DFT results

RaFeF<sub>6</sub> (C2/m) / r2SCAN+U / electron density of states mass: 2.8 m_e / effective density of conduction states at 300 K: 1.2e+20 per cm³ / distance to the conduction bottom of the other spin: 1.86 eV / hole mass: 2.5 m_e / hole density of states mass: 2.9 m_e / effective density of valence states at 300 K: 1.2e+20 per cm³
K3AgPu2O9 (P-3m1) / DFT (r2SCAN) / electron density of states mass: 6.3 m_e / effective density of conduction states at 300 K: 3.9e+20 per cm³ / distance to the next conduction band of its spin: 0.00 eV / hole mass: 4.3 m_e / hole density of states mass: 7.4 m_e / effective density of valence states at 300 K: 5e+20 per cm³
Ag2SiAs2 (I-42d) / DFT (r2SCAN) / electron density of states mass: 0.39 m_e / effective density of conduction states at 300 K: 6.1e+18 per cm³ / distance to the next conduction band: 0.05 eV / hole mass: 0.14 m_e / hole density of states mass: 0.18 m_e / effective density of valence states at 300 K: 2e+18 per cm³
RbTlMoO<sub>4</sub> (P2<sub>1</sub>/m) / DFT (r2SCAN) / electron density of states mass: 2.6 m_e / effective density of conduction states at 300 K: 1e+20 per cm³ / distance to the next conduction band: 0.11 eV / hole mass: 1.4 m_e / hole density of states mass: 2.1 m_e / effective density of valence states at 300 K: 7.7e+19 per cm³
Li6NbO6Rb (R-3m) / DFT (r2SCAN) / electron density of states mass: 7.9 m_e / effective density of conduction states at 300 K: 5.5e+20 per cm³ / distance to the next conduction band: 0.09 eV / hole mass: 2.0 m_e / hole density of states mass: 2.2 m_e / effective density of valence states at 300 K: 7.9e+19 per cm³
Li<sub>2</sub>Fe<sub>3</sub>SnO<sub>8</sub> (Cc) / r2SCAN+U / electron density of states mass: 4.0 m_e / effective density of conduction states at 300 K: 2e+20 per cm³ / distance to the next conduction band of its spin: 0.00 eV / distance to the conduction bottom of the other spin: 1.47 eV / hole mass: 2.6 m_e / hole density of states mass: 3.6 m_e
K<sub>3</sub>Pr<sub>3</sub>ZrS<sub>8</sub> (R-3m) / r2SCAN+rVV10 / electron density of states mass: 0.74 m_e / effective density of conduction states at 300 K: 1.6e+19 per cm³ / distance to the next conduction band: 0.30 eV / hole mass: 0.99 m_e / hole density of states mass: 2.1 m_e / effective density of valence states at 300 K: 7.5e+19 per cm³
ekanite (Ca<sub>2</sub>ThSi<sub>8</sub>O<sub>20</sub>) / DFT (r2SCAN) / electron density of states mass: 0.54 m_e / effective density of conduction states at 300 K: 1e+19 per cm³ / distance to the next conduction band: 1.00 eV / hole mass: 6.4 m_e / hole density of states mass: 14 m_e / effective density of valence states at 300 K: 1.3e+21 per cm³
C<sub>15</sub>H<sub>15</sub>N<sub>3</sub>S (P-1) / r2SCAN+rVV10 / electron density of states mass: 3.8 m_e / effective density of conduction states at 300 K: 1.9e+20 per cm³ / distance to the next conduction band: 0.01 eV / hole mass: 9.8 m_e / hole density of states mass: 9.0 m_e / effective density of valence states at 300 K: 6.8e+20 per cm³
Rb<sub>2</sub>HgMnCl<sub>6</sub> (Fm-3m) / r2SCAN+U+rVV10 / electron density of states mass: 0.31 m_e / effective density of conduction states at 300 K: 4.4e+18 per cm³ / distance to the next conduction band of its spin: 1.42 eV / hole mass: 0.57 m_e / hole density of states mass: 1.4 m_e / effective density of valence states at 300 K: 3.9e+19 per cm³
MgAl<sub>2</sub>I<sub>8</sub> (C2/m) / r2SCAN+rVV10 / electron density of states mass: 1.0 m_e / effective density of conduction states at 300 K: 2.6e+19 per cm³ / distance to the next conduction band: 0.58 eV / hole mass: 1.9 m_e / hole density of states mass: 3.6 m_e / effective density of valence states at 300 K: 1.7e+20 per cm³
Hf(SeO<sub>3</sub>)<sub>2</sub> (R3) / r2SCAN+rVV10 / electron density of states mass: 5.5 m_e / effective density of conduction states at 300 K: 3.2e+20 per cm³ / distance to the next conduction band: 0.31 eV / hole mass: 1.5 m_e / hole density of states mass: 1.5 m_e / effective density of valence states at 300 K: 4.5e+19 per cm³
Al<sub>2</sub>SiS (I-42d) / DFT (r2SCAN) / electron density of states mass: 0.59 m_e / effective density of conduction states at 300 K: 1.1e+19 per cm³ / distance to the next conduction band: 0.00 eV / hole mass: 0.70 m_e / hole density of states mass: 2.1 m_e / effective density of valence states at 300 K: 7.9e+19 per cm³
Sc<sub>2</sub>O<sub>2</sub>Te (I4/mmm) / DFT (r2SCAN) / electron density of states mass: 3.1 m_e / effective density of conduction states at 300 K: 1.4e+20 per cm³ / distance to the next conduction band: 0.90 eV / hole mass: 0.40 m_e / hole density of states mass: 2.6 m_e / effective density of valence states at 300 K: 1.1e+20 per cm³
La<sub>6</sub>CoBr<sub>10</sub> (P-1) / r2SCAN+rVV10 / electron density of states mass: 8.3 m_e / effective density of conduction states at 300 K: 6e+20 per cm³ / distance to the next conduction band of its spin: 0.00 eV / hole mass: 12 m_e / hole density of states mass: 5.2 m_e / effective density of valence states at 300 K: 3e+20 per cm³
KNdGeS<sub>4</sub> (P2<sub>1</sub>) / r2SCAN+rVV10 / electron density of states mass: 2.3 m_e / effective density of conduction states at 300 K: 8.9e+19 per cm³ / distance to the next conduction band: 0.37 eV / hole mass: 0.87 m_e / hole density of states mass: 2.2 m_e / effective density of valence states at 300 K: 8.1e+19 per cm³
double perovskite Sr<sub>2</sub>InOsO<sub>6</sub> / DFT (r2SCAN) / electron density of states mass: 2.6 m_e / effective density of conduction states at 300 K: 1e+20 per cm³ / distance to the next conduction band of its spin: 0.01 eV / hole mass: 2.5 m_e / hole density of states mass: 2.6 m_e / effective density of valence states at 300 K: 1.1e+20 per cm³
cubic SrTcO<sub>3</sub> / DFT (r2SCAN) / electron density of states mass: 4.7 m_e / effective density of conduction states at 300 K: 2.6e+20 per cm³ / distance to the next conduction band of its spin: 0.00 eV / hole mass: 1.7 m_e / hole density of states mass: 10 m_e / effective density of valence states at 300 K: 8.4e+20 per cm³
Na<sub>3</sub>PmBi<sub>2</sub>Te<sub>6</sub> (C2/m) / r2SCAN+rVV10 / electron density of states mass: 1.9 m_e / effective density of conduction states at 300 K: 6.6e+19 per cm³ / distance to the next conduction band: 0.13 eV / hole mass: 0.58 m_e / hole density of states mass: 1.2 m_e / effective density of valence states at 300 K: 3.5e+19 per cm³
Ga<sub>2</sub>TeSe<sub>4</sub> (I4/m) / r2SCAN+rVV10 / electron density of states mass: 0.73 m_e / effective density of conduction states at 300 K: 1.6e+19 per cm³ / distance to the next conduction band: 0.64 eV / hole mass: 1.0 m_e / hole density of states mass: 1.7 m_e / effective density of valence states at 300 K: 5.6e+19 per cm³
Hg<sub>3</sub>NpSe<sub>2</sub>Cl<sub>6</sub> (C2/m) / r2SCAN+rVV10 / electron density of states mass: 4.9 m_e / effective density of conduction states at 300 K: 2.7e+20 per cm³ / distance to the next conduction band of its spin: 0.03 eV / distance to the conduction bottom of the other spin: 0.13 eV / hole mass: 3.1 m_e / hole density of states mass: 3.3 m_e
Li<sub>2</sub>YPO (P4/mmm) / DFT (r2SCAN) / electron density of states mass: 0.27 m_e / effective density of conduction states at 300 K: 3.6e+18 per cm³ / distance to the next conduction band: 2.71 eV / hole mass: 0.19 m_e / hole density of states mass: 1.4 m_e / effective density of valence states at 300 K: 4.3e+19 per cm³
AcRh(BO<sub>3</sub>)<sub>2</sub> (R-3) / DFT (r2SCAN) / electron density of states mass: 4.5 m_e / effective density of conduction states at 300 K: 2.4e+20 per cm³ / distance to the next conduction band: 0.49 eV / hole mass: 2.8 m_e / hole density of states mass: 6.6 m_e / effective density of valence states at 300 K: 4.3e+20 per cm³
SnH<sub>3</sub>SBr<sub>3</sub> (Pmc2<sub>1</sub>) / r2SCAN+rVV10 / electron density of states mass: 0.49 m_e / effective density of conduction states at 300 K: 8.7e+18 per cm³ / distance to the next conduction band: 0.21 eV / hole mass: 0.16 m_e / hole density of states mass: 0.17 m_e / effective density of valence states at 300 K: 1.7e+18 per cm³